{"formula": "clean monoclinic ZrO2(-111) surface", "case": "surface Zr atom (bonded to 6 O and H; 1.1 Å below the adsorbate-free surface's top heavy atom) beside intact adsorbed SiH2(NEt2)2, adsorbed at a surface density of 0.75 × 10¹⁴ per cm²", "xc": "PBEsol ΔSCF on r²SCAN+rVV10 geometries", "remark": "its lab check passed, but had no case like this; its calibration, in a metal, may not carry over; less sure for a transition metal in a compound", "Zr 3d5/2 BE (vs. E_vac of the adsorbate-free surface, one-point calibration to experiment) [eV]": 186.46}
{"formula": "(2×1)-reconstructed Ge(100) surface with each dimer atom capped by one H", "case": "Zr atom (in C9H17N2Zr; bonded to 2 N and 5 C, and to Ge of the surface) of the adsorbed product of the step Ge-H* + ZrCp(NMe2)3 → Ge-Zr(C5H5)(NMe2)2* + HNMe2, adsorbed at a surface density of 0.78 × 10¹⁴ per cm²", "xc": "r²SCAN ΔSCF on r²SCAN+rVV10 geometries", "remark": "its lab check passed, but had no case like this; its calibration, in a metal, may not carry over; the product may have lower forms; less sure for a transition metal in a compound", "Zr 3d5/2 BE (vs. E_vac of the adsorbate-free surface, one-point calibration to experiment) [eV]": 185.16}
{"formula": "surface-hydroxylated m-HfO2(001) (7.6 OH_br/nm²)", "case": "Zr atom (in C8H26N4Zr; bonded to 4 N, and to 2 O of the surface) of reacted Zr(NMe2)4 (turned into C8H26N4Zr (with H2 from the slab, on O)), adsorbed at a surface density of 0.95 × 10¹⁴ per cm²", "xc": "HSE06 ΔSCF on r²SCAN+rVV10 geometries", "remark": "its lab check passed, but had no case like this; its calibration, in a metal, may not carry over; other products may be lower; less sure for a transition metal in a compound", "Zr 3d5/2 BE (vs. E_vac of the adsorbate-free surface, one-point calibration to experiment) [eV]": 186.50}